Computed values

Q: What does SCAN give for Al1 As2 In4 P2 Sb1 (C2, #5) (remark: doubtful: it includes the strain energy of another functional's geometry)?
A: The ΔH$_{mix}$ relative to In$_4$AlP$_4$Sb (I$\bar{4}$) and In$_4$AlAs$_4$Sb (I$\bar{4}$) is 1.354 meV/atom.